Au$_{4}$Ag$_{3}$Sn$_{2}$ [C2/m, monoclinic] was studied in MS1 (remark: doubtful: it includes the strain energy of another functional's geometry), where its enthalpy of formation equals -0.09 eV per atom.
TaWMoP$_{3}$ [R3, rhombohedral] was studied in DFT (LDA), where its electronic density of states near the Fermi level (within about 0.4 eV) equals 0.453 states/eV per atom.
Within DFT-HSE06, V$_{Ga}$[0] (site 1 of 6) in InGa$_{6}$P$_{5}$As$_{2}$ [R3m, rhombohedral] (42-site supercell, all Δμ = 0 relative to the elemental phases) (remark: doubtful: it includes the strain energy of another functional's geometry) is found to have a formation energy E$_{f}$ of 5.17 eV.
Within DFT (LDA), Nb$_{6}$CuAsP [P-6, hexagonal] (remark: doubtful: it includes the strain energy of another functional's geometry) is found to have an excess enthalpy over a mechanical mixture of P-62m Nb$_{6}$CuP$_{2}$ and P-62m Nb$_{6}$CuAs$_{2}$ of -17.64 meV per atom.
Within DFT (LDA), V$_{Mo}$[0] in Ta$_{3}$Mo$_{2}$ [R-3m, rhombohedral] (35-atom simulation cell, Ta-rich chemical potentials) (remark: doubtful: it includes the strain energy of another functional's geometry) is found to have a formation energy E$_{f}$ of 3.68 eV.
Within PBEsol+DMFT, Ga$_{In}$ in Fe$_{7}$InN$_{2}$ [Fm-3m, cubic] (1 of 4 replaced) is found to have a largest long-lived d-shell local moment in the paramagnetic state of 2.789 μ_B and a largest instantaneous d-electron local moment of 2.932 μ_B.
SrAu$_{2}$AgZn$_{2}$ (10-10) [P-3m1, trigonal] (3.9 Å slab) was studied in DFT-HSE06, where its work function equals 4.27 eV.
V$_{P}$[0] in InB$_{4}$N$_{4}$P [R3m, rhombohedral] (40-site supercell, all Δμ = 0 relative to the elemental phases) was studied in DFT-PBEsol, where its formation energy E$_{f}$ equals 2.26 eV.
Cr$_{Sc}$[0] in Sc$_{2}$IrCrO$_{8}$ [Cmmm, orthorhombic] (supercell of 24 atoms) was studied in DFT-r2SCAN (remark: doubtful), where its mean radial shift ⟨Δr⟩ of the defect's first neighbours (negative if inward) equals -0.123 Å and its maximum atomic displacement in the host lattice equals 0.159 Å.
RuIr$_{3}$ (11-20) [R-3m, rhombohedral] (8.1 Å slab) was studied in DFT (LDA), where its electronic density of states near the Fermi level (within about 0.2 eV) equals 1.276 states/eV per atom.
Within DFT-HSE06, In substituting for Ga in BaAu2GaGe [I-4m2] (20% In) is found to have an electronic density of states near the Fermi level (within about 0.4 eV) of 0.409 states/eV per atom.
LaCrOSe$_{2}$ (010) [C2/m, monoclinic] (5.8 Å slab) was studied in r2SCAN+rVV10, where its maximum site-projected spin moment equals 3.596 μ_B.
Hg$_{2}$TeO$_{4}$ [P2/c, monoclinic] was studied in DFT-PBEsol (remark: doubtful: it includes the strain energy of another functional's geometry), where its enthalpy of formation equals -0.40 eV per atom.
YAuSi (10-10) [P-62m, hexagonal] (12.0 Å slab) was studied in DFT-r2SCAN, where its work function equals 2.87 eV.
Ca$_{4}$Al$_{2}$N (110) [I4$_{1}$/amd, tetragonal] (8.5 Å slab) was studied in r2SCAN+D3(BJ)-ATM, where its surface energy σ equals 1.08 J/m^2.
The (001) facet of potassium tribromide (KBr$_{3}$) [P-1, triclinic] (7.0 Å slab) was studied in WC, where its VBM depth below vacuum equals 5.87 eV.